formula  symmetry  case  method  remark  result
AgSb₃(10-10) slab  R-3m  film thickness 12.1 Å  PBEsol  -  work function φ 4.36 eV
cubic antiperovskite Na₃TeH  -  neutral Te monovacancy, supercell size: 40 atoms, reference: pure elements  PBEsol  -  E_f 3.89 eV
TaS₂H  R3m  two-dimensional (2D) nanosheet, 1 monolayer  LDA  -  E_vac − E_VBM 6.83 eV
Ag₅Sn₂  P-1  substitutional Zn impurity at the Ag site (next to 8 Ag and 4 Sn), 1 in every 20 substituted  r²SCAN  -  substitution energy 0.16 eV
SrNiSnPb₂  I4mm  -  PBEsol  -  DOS within ~0.4 eV of E_F 0.405 states/eV per atom; excess enthalpy over a mechanical mixture of I4mm SrNiPb₃ and I4mm SrNiSn₃ 9.124 meV/atom
ZrTi₂VN₄(11-20) slab  R-3m  film thickness 6.0 Å  r²SCAN  -  DOS within ~0.2 eV of E_F 0.546 states/eV per atom
SiSe2  P21/c  -  r²SCAN+D3(BJ)  -  a-axis lattice constant 6.319 angstrom; unit-cell parameter b 16.97 angstrom; cell length c 6.177 angstrom; conventional unit cell angle β 100.9 degrees
MnAu5Zn2  Pbam  neutral Au vacancy (site 1 of 3), 32-atom cell  HSE06  -  DOS within ~0.4 eV of E_F 0.259 states/eV per atom; near-E_F spin polarization -7.27 %; total spin moment per cell 18.11 Bohr magnetons; largest local spin magnetic moment μ_spin 4.494 Bohr magnetons
YIn3N4  Pm-3m  -  LDA  doubtful: the average over energy may be far from the value at the Fermi level itself, and can even change the other way  DOS within ~0.4 eV of E_F 0.244 states/eV per atom
ZrWTi₃C₅  R3m  -  SOGGA  -  DOS within ~0.4 eV of E_F 0.276 states/eV per atom
Ta₂W₂S₇Se  Cm  substitutional As impurity at the S site (site 7 of 7), 1 in every 21 substituted  r²SCAN+D3(BJ)  -  a-axis lattice constant 15.50 angstrom; unit-cell parameter b 3.265 angstrom; cell length c 11.32 angstrom; average distance from the dopant site to its 3 nearest neighbors 2.556 angstrom; per-atom volume change ΔV/V_0 0.263 %
Ba₂PtNi(11-20) slab  R3m  film thickness 8.6 Å  optPBE-vdW  doubtful: it includes the strain energy of another functional's geometry  surface energy γ 0.65 J m⁻²